Simulation summary

| Formula | Symmetry | Case | Theory | Remark | Result | experimental value |
|---|---|---|---|---|---|---|
| AsSbSTe2 | - | neutral S-on-As antisite in a sheet, under +1.5% of biaxial strain in its plane, 35-atom cell | PBE+D3(BJ) | doubtful | net spin magnetic moment per cell 0.000 μ_B; maximum site-projected spin moment 0.000 μ_B | - |
| Cu | Fm-3m | (311) surface, 10.8 Å film | r²SCAN | doubtful: it includes the strain energy of another functional's geometry | surface energy per unit area 1.84 J/m^2 | Cu (Fm-3m): mean surface energy 1.65 J/m² |